Crystal  Symmetry  Case  Method  Result
tetragonal intermetallic Pd2Au2Bi  P4/mbm  (100) face, film thickness 10.8 Å  r2SCAN+SOC  work function 4.77 eV
monoclinic B5N3As2  Cm  tellurium-for-arsenic substitution (site 1 of 2), 1 out of 6  r2SCAN  lattice constant a 9.550 Å; lattice constant b 2.928 Å; lattice constant c 7.271 Å; mean distance from the doped site to its 4 nearest neighbours 2.147 Å; change in volume per atom 2.733 %